Sb4S3Te3, Cl substitutional on S (5-fold site) in a sheet, 1 of 6 replaced by MACE-MPA-0 (machine-learned potential) → substitution energy E_sub -0.84 eV
tetragonal Cu3Al [P4/mmm], Sn substitutional on Al, 1 of 8 replaced by PET-OMat-S (machine-learned potential) → substitution energy E_sub 1.05 eV
hexagonal SrCuP [P63/mmc], S substitutional on P, 1 of 8 replaced by r2SCAN → substitution energy E_sub -0.24 eV
tetragonal TiAl2 [I41/amd], Hf substitutional on Ti, 1 of 8 replaced by PET-MAD-S 1.6 (machine-learned potential) → substitution energy E_sub 0.17 eV
tetragonal PtCuAl4 [I422], Cd substitutional on Al, 1 of 16 replaced by RPBE (remark: doubtful: it includes the strain energy of another functional's geometry) → substitution energy E_sub 0.69 eV
Nb2AsP [Imm2], Si substituting for As, 1 in 9 by PBEsol (remark: doubtful) → substitution energy E_sub 0.80 eV
orthorhombic TaNb3Al12 [Pmmm], vanadium substitutional on Nb (site 2 of 2), 1 of 6 replaced by PBE → substitution energy E_sub 0.63 eV
tetragonal Zn4SnSiO8 [I-4], Ga substitutional on Zn, 1 of 8 replaced by r2SCAN+D3(BJ)-ATM (remark: doubtful: it includes the strain energy of another functional's geometry) → substitution energy E_sub 0.42 eV